2H-NbTe₂, ultrathin sheet, 3 ML by HSE06+D3(BJ) => work function 5.30 eV